DFT results

NbZrSi2Sb2 [P4mm, tetragonal] by PET-OMat-S (machine-learned potential) => frequency of the lowest Γ-point optical mode (negative values denote imaginary frequencies) 101.4 cm-1